- clean cubic TaN(100) in a distorted geometry, Ta atom (bonded to 5 Cl, and to N and 2 Ta of the surface) of intact adsorbed TaCl5, areal coverage of 0.65 per square nanometer: r²SCAN on r²SCAN+rVV10 geometries (remark: the thin slab distorts; the surface is metastable, as it has a lower form) Bader charge of Ta (ground state) 1.84 e, Bader charge of Ta (with the core hole, counting its charge) 1.36 e, adsorbate's gain of Bader electrons with the core hole (which overstates the charge transfer) 1.28